{"formula": "6H-perovskite Ba3DyRu2O9", "xc": "DFT (r2SCAN)", "me* (∥ ab) [m_0]": 6.5}
{"formula": "SrSm2Al2O7", "sg": "I4/mmm", "xc": "DFT (r2SCAN)", "samarium 5d occupation number per atom": 1.3, "Sm 5d-band center vs. VBM (occupied states) [eV]": -2.45, "aluminum 3p occupation number per atom": 0.7, "Al 3p-band center vs. VBM (occupied states) [eV]": -3.79, "oxygen 2p occupation number per atom": 5.1, "O 2p-band center vs. VBM (occupied states) [eV]": -2.07}
{"formula": "Cu4CoBr6F", "sg": "Cm, No. 8", "xc": "r2SCAN+U", "copper 3d occupation number per atom": 9.7, "band center ε_3d − EF of occupied Cu states [eV]": -1.13, "cobalt 3d occupation number per atom": 7.3, "band center ε_3d − EF of occupied Co states [eV]": -4.48, "bromine 4p occupation number per atom": 5.5, "band center ε_4p − EF of occupied Br states [eV]": -3.39}
{"formula": "Sc10Sn4N3", "sg": "I4/mmm, No. 139", "xc": "DFT (r2SCAN)", "volume-specific absorption cross-section σ_abs/V of a small sphere in H₂O (400–700 nm) [μm²/μm³]": 16, "volume-specific absorption cross-section σ_abs/V of a small sphere in H₂O (700–1350 nm) [μm²/μm³]": 6.4}
{"formula": "C12H8FeN4S2", "sg": "C2/c, No. 15", "xc": "r2SCAN+rVV10", "C46 [GPa]": -1.0}
{"formula": "Ti2Pt2Zn", "sg": "P4/mbm, No. 127", "xc": "DFT (r2SCAN)", "Ti 3d projected DOS at the Fermi level (states/eV per Ti atom)": 0.64, "Pt 5d projected DOS at the Fermi level (states/eV per Pt atom)": 0.16, "Zn 3d projected DOS at the Fermi level (states/eV per Zn atom)": 0.007}
{"formula": "C16H13BrFN3O2S", "sg": "P-1, No. 2", "xc": "r2SCAN+rVV10", "carbon 2p occupation number per atom": 2.8, "C 2p-band center vs. VBM (occupied states) [eV]": -5.36, "hydrogen 1s occupation number per atom": 0.7, "H 1s-band center vs. VBM (occupied states) [eV]": -6.07, "oxygen 2p occupation number per atom": 4.8, "O 2p-band center vs. VBM (occupied states) [eV]": -4.11}
{"formula": "Cu2MnBr6", "sg": "C2/c, No. 15", "xc": "r2SCAN+U+rVV10", "local magnetic moment on Cu [Bohr magnetons]": -0.42, "local magnetic moment on Mn [Bohr magnetons]": 4.48}